Simulation summary

Task: estimate the optB88-vdW result for delafossite CoO2Pd ((10-10)-plane biaxial strain: -1.6%).
Answer: near-Fermi-level density of states (DOS, window half-width ≈ 0.2 eV) 0.157 states/eV per atom, average Fermi velocity 5.433 10⁵ m/s, strain energy Es 8.590 meV per atom and mean in-plane stress σ∥ (positive = tensile) -7.718 GPa